F-terminated m-HfO$_{2}$(-111) (18.3 F nm⁻²), reaction HfH* + F* + H2(g) → HfH2* + HF(g) at a top Hf atom (originally bonded to 6 F; already out on the surface, 6.3 Å from its lattice site), in a rebuilt form of the surface, 1.31 nm² cell | HSE06-D3(BJ)//r2SCAN+rVV10 (remark: not checked against measurements; includes a rearrangement of the surface; the surface has many rebuilt forms, and lower ones may exist; the surface is metastable, as it has a lower form) | reaction energy for uptake of the ligand 1.94 eV